First-principles data

La2NiCoO6 (space group R-3) by r2SCAN+U → shear modulus G 76.2 GPa, E 200 GPa, lateral contraction ratio ν 0.31, calculated density 7.12 g/cc, incompressibility K 176 GPa, universal anisotropy index (5G_V/GR + KV/KR − 6) 0.12